Simulation summary

- AsSbSeTe2, isolated sheet: DFT-PBEsol mean distance to the nearest neighbour 2.837 Å, height between the outermost atoms 7.000 Å, lattice constant a 4.032 Å, mean distance from the As site to its 6 nearest neighbours 2.809 Å
- BaPd2AsSb in I4/mmm, +4.5% shear, axes [001] and [110]: DFT-r2SCAN mean distance to the nearest neighbour 2.786 Å, shortest distance from Sb to its first shell of neighbours 2.733 Å, longest distance from Sb to its first shell of neighbours 2.988 Å
- Cr2FeGaN in P4/mmm, +2.4% biaxial strain in the (001) plane, other dimensions held: DFT-PBEsol mean distance to the nearest neighbour 2.056 Å, shortest distance from N to its first shell of neighbours 1.872 Å, longest distance from N to its first shell of neighbours 1.927 Å
- Mg-Cd-Ni-Ga compound MgCdNi4Ga2 in Cmmm, in the unit cell of MgCdPt4Ga2: DFT-r2SCAN mean distance to the nearest neighbour 2.749 Å, mean distance from the Ni site to its 12 nearest neighbours 2.800 Å
- Ti-V-Cu compound TiVCu in Cmmm, in the unit cell of HfTiCu: DFT-PBEsol mean distance to the nearest neighbour 2.735 Å, mean distance from the V site to its 12 nearest neighbours 2.875 Å
- Ti-Ir compound Ti5Ir7 in P-3m1, in the unit cell of Ti5Co7: DFT-PBEsol mean distance to the nearest neighbour 2.447 Å, mean distance from the Ir site to its first shell of neighbours 2.540 Å
- RbFeF6 in R-3m, spins up-up-down: DFT-PBEsol mean distance to the nearest neighbour 1.911 Å
- gold indium oxide (Au6InO8) in Fm-3m: DFT-r2SCAN (remark: doubtful: two programs disagree under PBEsol) mean distance to the nearest neighbour 2.117 Å, mean distance from the Au site to its 4 nearest neighbours 2.100 Å
- Nb-In compound Nb15In in Pm-3m, +4.5% shear, axes [001] and [110]: DFT-r2SCAN mean distance to the nearest neighbour 2.786 Å, shortest distance from In to its first shell of neighbours 2.916 Å, longest distance from In to its first shell of neighbours 3.315 Å
- Sc-Mn-In compound ScMn2In4 in I4/mmm: DFT-r2SCAN mean distance to the nearest neighbour 2.907 Å, lattice constant a 7.140 Å, lattice constant c 5.673 Å, mean distance from the In site to its 9 nearest neighbours 2.946 Å
- HfTeHI in R3m, +2.25% shear, axes [1-100] and [0001]: HSE06+D3 mean distance to the nearest neighbour 2.518 Å, shortest distance from Hf to its first shell of neighbours 2.145 Å, longest distance from Hf to its first shell of neighbours 2.147 Å
- Fe2Mg2OTe3 in P-4m2, ↑↓↑↓ spin order: DFT-PBEsol mean distance to the nearest neighbour 2.351 Å
- SiO2 in P2_1, +3% shear, axes [100] and [010]: DFT-r2SCAN mean distance to the nearest neighbour 1.607 Å, shortest distance from O to its first shell of neighbours 1.602 Å, longest distance from O to its first shell of neighbours 1.615 Å
- cubic perovskite BaNiO3 in Pm-3m, on the lattice of SrNiO3: DFT-r2SCAN mean distance to the nearest neighbour 2.059 Å, mean distance from the Ba site to its 12 nearest neighbours 2.689 Å
- Ta2Al2O2BrCl7 in P1, on the lattice of Ta2Ga2O2BrCl7: r2SCAN+rVV10 mean distance to the nearest neighbour 2.266 Å, mean distance from the Al site to its first shell of neighbours 2.997 Å
- Li3La3Pd2PtSi3 in Imm2, on the lattice of Li3Sc3Pd2PtSi3: DFT-r2SCAN mean distance to the nearest neighbour 2.644 Å, mean distance from the La site to its 8 nearest neighbours 2.677 Å